DFT results

geikielite (MgTiO3) (R-3), (11-20) surface, 10.2 Å film
functional: PBE0
theoretical smallest direct gap: 5.268 eV
experimental value: bulk MgTiO3 (R-3): band gap = 3.7 eV (298 K)

InGaAlAs3(010) (Imm2, no. 44), 10.4 Å thin film
functional: HSE06@PBE
theoretical smallest direct gap: 1.553 eV

Hf2S3O(001) (P2_1, no. 4), 13.1 Å thin film
functional: HSE06@PBE
theoretical smallest direct gap: 2.768 eV

Sn2Ge3Se2Te3(010) (Cm, no. 8), 8.3 Å thin film
functional: HSE06
theoretical smallest direct gap: 1.054 eV

Ti2N2ClBr (Pmm2, no. 25), 2D sheet, layer count 2
functional: LDA
remark: doubtful: the gap is so narrow that the bands may be crossed or inverted
theoretical smallest direct gap: 0.124 eV

GeSiO4 (C2221), (110) surface, 15.2 Å film
functional: HSE06@PBE
theoretical smallest direct gap: 6.042 eV

CsCNS(100) (Pnma, no. 62), 4.0 Å thin film
functional: PBE
theoretical smallest direct gap: 4.029 eV

InGaAlBSb4(010) (Cm, no. 8), 4.3 Å thin film
functional: LDA
theoretical smallest direct gap: 1.167 eV